Crystal  Space group  Case  Functional  Remark  γ_surf [J/m²]
orthorhombic MoTi(100) surface  Cmmm, no. 65  4.8 Å film  EAM (force field)  -  2.03
Co6Cu  R-3m  (11-20) surface, 4.9 Å film  DFT (PBEsol)  -  2.75
InN  F-43m  (110) surface, 14.3 Å film  DFT (PBE)  -  1.27
hexagonal LiMg2(0001) surface  P63/mmc, no. 194  7.6 Å film  PBE+D3(BJ)  -  0.90
orthorhombic AlAs3GaIn(010) surface  Imm2, no. 44  8.2 Å film  DFT (PBEsol)  -  0.66
cubic Fe3Sn(110) surface  Fm-3m, no. 225  8.4 Å film  rev-vdW-DF2  doubtful: it includes the strain energy of another functional's geometry  1.69
Pb2PF  R-3m  (11-20) surface, 6.2 Å film  DFT-LDA  doubtful: it includes the strain energy of another functional's geometry  0.72
monoclinic Co6Pd(100) surface  C2/m, no. 12  4.2 Å film  MEAM (force field)  -  2.06
SrCd  Pm-3m  (110) surface, 14.0 Å film  SevenNet-0 (machine-learned potential)  -  0.26
D022 Al3Ta(100) surface  -  15.3 Å film  DFT (PBEsol)  -  2.15
monoclinic As2In3P(100) surface  C2, no. 5  18.9 Å film  SCAN  doubtful: it includes the strain energy of another functional's geometry  0.63
hexagonal HfMoN2(11-20) surface  P-6m2, no. 187  8.9 Å film  r2SCAN meta-GGA  doubtful: it includes the strain energy of another functional's geometry  1.54